Computed values

Na segregated at the Σ5 (310)[001] symmetric tilt grain boundary in fcc Cu, Cu substitutional site, 1.1 Å off the boundary plane, 1 solute/0.81 nm²; r2SCAN (remark: this method missed its lab check); segregation energy relative to a substitutional site in bulk Cu (negative = favorable segregation) -0.40 eV
Se solute atom at a CSL interface of Cu(111) and Ru(0001), Γ = 1/0.72 atoms/nm², 13:12 interface supercell, twisted by 16.1°, Ru lattice strained -2.7% and -2.7%; r2SCAN (remark: not checked against measurements; an idealized interface, with no sites tried inside the Ru); min E_seg vs. substitutional solute in bulk Cu (E_seg < 0: segregation favored) -0.43 eV
Nb segregant at the Ti-terminated Cu(111)/TiN(111) coincidence interface, 1 solute per 0.66 nm², 4:3 surface unit cell match, twist angle 30°, TiN strain -2.4% and -2.4%; RPBE (remark: not checked against measurements; an idealized interface, with no sites tried inside the TiN); min E_seg vs. substitutional solute in bulk Cu (E_seg < 0: segregation favored) -0.62 eV